DFT results

Compound & Symmetry & Case & Theory & Remark & Result \\
\hline
hydroxylated α-cristobalite SiO$_{2}$(101) (single silanols, 4.9 OH/nm²) & - & gain peak (mostly the symmetric N-H stretch of weakly hydrogen-bonded NH2 bonded to N) in the infrared difference spectrum (after less before, reacting groups only, field normal to the surface, 20 cm-1 line width) of the step O-MoCl4* + N2H4 → O-MoCl3(NHNH2)* + HCl (earlier: MoCl5 binds at O-H and loses Cl as HCl), 1.6 nm² surface cell & r2SCAN+rVV10 & such values missed their lab check in r2SCAN+rVV10; the product may have lower forms & harmonic frequency ω 3428 cm-1 \\
α-Al$_{2}$O$_{3}$(0001) (hydroxylated, bridging OH: 15.3 nm⁻²) & - & band of the antisymmetric C-H stretch of CH3 bonded to O (4 modes per cell) at the reacting site after the step O-H* + SiPh(OMe)3 → O-SiPh(OMe)2* + MeOH, 1.4 nm² surface cell & PBEsol & such values missed their lab check in r2SCAN+rVV10; the product may have lower forms & ω$_{harm}$ (intensity-weighted mean) 3000 cm-1 \\
β-Si$_{3}$N$_{4}$(0001) with 6.0 NH$_{2}$/nm² and 6.0 NH/nm² & - & band of the antisymmetric Hf-N stretch of NH2 bonded to Hf (2 modes per cell) at the reacting site before the step N-H* + N-Hf(NH2)3* → (N)2Hf(NH2)2* + NH3 (earlier: HfCl4 binds at N-H and loses Cl as HCl, then NH3 replaces the grafted group's Cl with NH2, releasing HCl (three times)), 1.5 nm² surface cell & rev-vdW-DF2 & such values missed their lab check in r2SCAN+rVV10; less sure, as it couples to atoms that were held & ω$_{harm}$ (intensity-weighted mean) 507 cm-1 \\
zinc-blende gallium(III) phosphide & F$\bar{4}$3m, cubic & H$_{i}$-S$_{P}$ associate, charge 0, C3v symmetry, local vibrational mode: the highest of 3 found about its light atoms, mainly a stretch of Ga-H & r²SCAN & - & harmonic frequency ω 1695 cm-1; harmonic mode frequency ω (64-site supercell, Brillouin zone sampled at one point) 1698 cm-1; harmonic frequency with the defect's H replaced by D 1204 cm-1 \\